First-principles data

Formula & System & Theory & Remark & Rise of the H2O (at 133.3 fs) [Å] & Rise of the H2O (at 158.8 fs) [Å] \\
\hline
rearranged form of amorphous SiO2 with free OH, then modified (added HCl: 2.8 per nm²) & recoil ejection of H2O from the surface, kick along the outward normal to the group H2O as a whole, which has no covalent bonds to the surface and whose O lies 0.83 Å below the highest atom, 1.45 nm² cell at 0 K, one trajectory after a recoil of 1.018 eV & r2SCAN molecular dynamics & may be off, as the trajectory didn't conserve energy well; a learned potential made the glass & 3.52 & 4.01 \\